TiSi3O8 in Immm / r2SCAN / E_f -2.95 eV/atom